When trigonal SnHfS2Se2 (#164) (in the unit cell of SnPtS2Se2) is calculated with PBE+D3(BJ), the mean nearest-neighbour distance is 2.612 Å and the mean distance d_avg of the 6 nearest atoms from the Hf site is 2.648 Å.

We ran rSCAN on breithauptite (NiSb) ((0001) in-plane biaxial strain of +2%) and found that its average DOS within approximately ±0.2 eV of the Fermi level is 0.528 states/eV per atom, its Fermi-surface average of vF is 5.941 10⁵ m/s, its strain energy is 9.231 meV/atom and its mean in-plane normal stress in the tension-positive convention is 3.909 GPa.